DFT results

[r2SCAN] Th3P4-type Ti3N4 in I-43d, (100) surface (remark: may be polar): E_surf = 1.5 J/m²
[r2SCAN] Ga4Sb3As in #121, (110)-oriented surface: E_surf = 0.6 J/m²
[r²SCAN+rVV10] Pb2Ta2CS2 in #166, (0001)-oriented surface: E_surf = 0.3 J/m²
[r2SCAN] hafnium molybdenum carbide Hf2Mo2C3 in #12, (001)-oriented surface: E_surf = 2.4 J/m²
[r2SCAN] NiSmB3C in #121, (111)-oriented surface, NM calculation: E_surf = 1.6 J/m²
[r²SCAN+rVV10] SnNa2GeBr6 in #146, (11-23)-oriented surface: E_surf = 0.2 J/m²
[r2SCAN] Er-Mn-Fe-Sn compound ErMn4Fe2Sn6 in #35, (111)-oriented surface: E_surf = 1.0 J/m²
[r2SCAN] tantalum rhenium boride TaReB in #46, (112)-oriented surface: E_surf = 3.0 J/m²
[r²SCAN+rVV10] strontium gold telluride Sr2AuTe in #63, (010)-oriented surface: E_surf = 0.4 J/m²
[r²SCAN+rVV10] As10S12O12 in #166, (11-20)-oriented surface: E_surf = 0.1 J/m²
[r2SCAN] copper gallium sulfide Cu3GaS4 in #215, (331)-oriented surface: E_surf = 0.6 J/m²
[r2SCAN] iron aluminum nitride FeAl3N4 in #215, (110)-oriented surface: E_surf = 2.2 J/m²
[r²SCAN+U] strontium mercury manganese oxide Sr4HgMn2O9 in #150, (11-20)-oriented surface: E_surf = 0.9 J/m²
[r2SCAN] lead titanium oxide Pb6TiO8 in #4, (001)-oriented surface: E_surf = 0.0 J/m²
[r²SCAN+rVV10] LiVCl6 in R-3, (02-21) surface (remark: perhaps lowered by a distortion): E_surf = 0.3 J/m²
[r2SCAN] barium titanium oxide Ba3TiO5 in #38, (120)-oriented surface: E_surf = 0.8 J/m²
[r2SCAN] calcium indium selenide CaIn4Se7 in #5, (001)-oriented surface: E_surf = 0.4 J/m²
[r2SCAN] DyTaN2 in P63/mmc, (10-11) surface: E_surf = 2.3 J/m²
[r2SCAN] Rb2O2 in Immm, (031) surface: E_surf = 0.3 J/m²
[r²SCAN+rVV10] thallium samarium tungsten oxide TlSmW2O8 in #15, (20-1)-oriented surface: E_surf = 0.9 J/m²
[r2SCAN] lithium copper silicide Li5Cu2Si2 in #164, (01-13)-oriented surface (remark: perhaps lowered by a distortion): E_surf = 0.6 J/m²
[PBEsol] W-Mo-Tc-Al compound WMo2Tc3Al in #123, (110)-oriented surface: E_surf = 2.9 J/m²
[r²SCAN+rVV10] Li7MgCu4Ge3Si in P-43m, (110) surface: E_surf = 1.1 J/m²
[r2SCAN] PbGe5O12 in P2, (110) surface: E_surf = 1.2 J/m²